Simulation summary

Compound & Space group & Method & Result \\
\hline
NaCuMn$_{3}$Se$_{4}$ & P$\bar{4}$3m, no. 215 & r²SCAN & D$_{calc}$ 4.31 g/cm³; energy above the convex hull of competing phases 41 meV/atom; cohesion energy 3.61 eV per atom \\
MgSn$_{5}$N$_{4}$ & R$\bar{3}$m, no. 166 & r2SCAN+rVV10 & D$_{calc}$ 6.40 g/cm³; energy above the convex hull of competing phases 144 meV/atom; cohesion energy 3.92 eV per atom; density of states at the Fermi level 0.12 per eV per atom \\
In$_{2}$AlN$_{2}$ & Pmc2$_{1}$, no. 26 & r²SCAN & D$_{calc}$ 6.10 g/cm³; energy above the convex hull of competing phases 48 meV/atom; cohesion energy 4.24 eV per atom; density of states at the Fermi level 0.08 per eV per atom \\
Ni$_{3}$Pd$_{4}$ & I4/mmm, no. 139 & r²SCAN & D$_{calc}$ 10.80 g/cm³; energy above the convex hull of competing phases 33 meV/atom; cohesion energy 4.32 eV per atom; density of states at the Fermi level 1.10 per eV per atom \\
Cu$_{2}$SiO$_{3}$ & Cmc2$_{1}$, no. 36 & r²SCAN & D$_{calc}$ 4.71 g/cm³; energy above the convex hull of competing phases 149 meV/atom; cohesion energy 5.11 eV per atom \\
PtAgC & P$\bar{3}$m1, no. 164 & r²SCAN & D$_{calc}$ 12.69 g/cm³; energy above the convex hull of competing phases 368 meV/atom; cohesion energy 5.07 eV per atom; density of states at the Fermi level 0.16 per eV per atom \\
Cu4MoO5 & P4/nmm & r²SCAN & D$_{calc}$ 5.27 g/cm³; energy above the convex hull of competing phases 130 meV/atom; cohesion energy 4.56 eV per atom; density of states at the Fermi level 0.37 per eV per atom \\
HgWI$_{6}$ & P$\bar{1}$, no. 2 & r2SCAN+rVV10 & D$_{calc}$ 6.01 g/cm³; energy above the convex hull of competing phases 25 meV/atom; cohesion energy 2.42 eV per atom \\
Sc7N & R-3m & r²SCAN & D$_{calc}$ 3.18 g/cm³; energy above the convex hull of competing phases 14 meV/atom; cohesion energy 4.66 eV per atom; density of states at the Fermi level 0.60 per eV per atom \\
AlMo4N5 & Pm & r²SCAN & D$_{calc}$ 8.24 g/cm³; energy above the convex hull of competing phases 73 meV/atom; cohesion energy 5.70 eV per atom; density of states at the Fermi level 0.30 per eV per atom \\
CoGa$_{2}$ & Fm$\bar{3}$m, no. 225 & DFT-LDA & D$_{calc}$ 7.81 g/cm³; energy above the convex hull of competing phases 122 meV/atom; density of states at the Fermi level 0.66 per eV per atom \\
Zn$_{2}$TeS & Cm, no. 8 & r²SCAN & D$_{calc}$ 5.08 g/cm³; energy above the convex hull of competing phases 50 meV/atom; cohesion energy 2.77 eV per atom \\
La$_{2}$SiN$_{2}$S$_{2}$ & P2$_{1}$, no. 4 & r2SCAN+rVV10 & D$_{calc}$ 4.87 g/cm³; energy above the convex hull of competing phases 218 meV/atom; cohesion energy 5.99 eV per atom \\
IrMo3Te5 & P-1 & r2SCAN+rVV10 & D$_{calc}$ 8.32 g/cm³; energy above the convex hull of competing phases 64 meV/atom; cohesion energy 4.49 eV per atom; density of states at the Fermi level 0.28 per eV per atom \\
ZnIn2GeN4 & I-4 & r²SCAN & D$_{calc}$ 6.60 g/cm³; energy above the convex hull of competing phases 35 meV/atom; cohesion energy 3.85 eV per atom \\
BiFeInTe4 & Pc & r2SCAN+rVV10 & D$_{calc}$ 6.53 g/cm³; energy above the convex hull of competing phases 25 meV/atom; cohesion energy 3.13 eV per atom \\
LiMn2Co2Sb2 & P-4m2 & r²SCAN & D$_{calc}$ 7.58 g/cm³; energy above the convex hull of competing phases 130 meV/atom; cohesion energy 3.41 eV per atom; density of states at the Fermi level 0.44 per eV per atom \\
Co$_{7}$Ge$_{3}$ & C2/m, no. 12 & r²SCAN & D$_{calc}$ 9.09 g/cm³; energy above the convex hull of competing phases 75 meV/atom; cohesion energy 4.46 eV per atom; density of states at the Fermi level 0.51 per eV per atom \\
AlGeBi & P1, no. 1 & r2SCAN+rVV10 & D$_{calc}$ 6.75 g/cm³; energy above the convex hull of competing phases 55 meV/atom; cohesion energy 3.40 eV per atom; density of states at the Fermi level 0.21 per eV per atom \\
LiGdHfO4 & C2/m & r²SCAN & D$_{calc}$ 7.49 g/cm³; energy above the convex hull of competing phases 8 meV/atom; cohesion energy 6.77 eV per atom \\
Hg$_{2}$SnGeAs$_{4}$ & I$\bar{4}$, no. 82 & r2SCAN+rVV10 & D$_{calc}$ 6.98 g/cm³; energy above the convex hull of competing phases 38 meV/atom; cohesion energy 2.67 eV per atom; density of states at the Fermi level 0.00 per eV per atom \\
Cu$_{2}$IrO$_{4}$ & P$\bar{1}$, no. 2 & r²SCAN & D$_{calc}$ 8.86 g/cm³; energy above the convex hull of competing phases 47 meV/atom; cohesion energy 4.55 eV per atom; density of states at the Fermi level 0.23 per eV per atom \\
SrCa4Si2 & P4/nmm & r²SCAN & D$_{calc}$ 2.21 g/cm³; energy above the convex hull of competing phases 118 meV/atom; cohesion energy 3.13 eV per atom; density of states at the Fermi level 0.19 per eV per atom \\
Lu$_{2}$Bi$_{3}$ & P4/nmm, no. 129 & r2SCAN+rVV10 & D$_{calc}$ 10.51 g/cm³; cohesion energy 4.00 eV per atom; density of states at the Fermi level 0.308 per eV per atom \\